First-principles data

Cd5S4Se [I-4] by hybrid DFT (HSE06) => lattice parameter along the a axis 9.393 Å, c-axis lattice parameter 5.940 Å, D_calc 4.875 g/cm³, average distance from each atom to its closest neighbor 2.561 Å, average distance from Cd to its 4 nearest neighbors 2.573 Å
Zr4TaNb3N8 [Amm2], point defect S_N (next to 3 Nb, 1 Ta and 2 Zr), on 1 of 16 sublattice sites by DFT (r2SCAN) => lattice parameter along the a axis 5.604 Å, unit-cell parameter b 6.198 Å, c-axis lattice parameter 10.74 Å, average distance from the dopant site to its 6 nearest neighbors 2.413 Å, relative change in volume per atom 3.049 %
Sr2AuCu [P2_1/m], point defect La_Sr (next to 3 Au and 4 Cu), on 1 of 16 sublattice sites by DFT (r2SCAN) => lattice parameter along the a axis 6.169 Å, unit-cell parameter b 4.510 Å, c-axis lattice parameter 8.775 Å, average distance from the dopant site to its 7 nearest neighbors 3.202 Å, relative change in volume per atom -0.674 %
HfTi2Fe3Rh3Ga3 [Imm2] by DFT (r2SCAN) => lattice parameter along the a axis 4.236 Å, unit-cell parameter b 12.71 Å, c-axis lattice parameter 5.997 Å, D_calc 9.873 g/cm³, average distance from each atom to its closest neighbor 2.563 Å, average distance from Rh to its 14 nearest neighbors 2.767 Å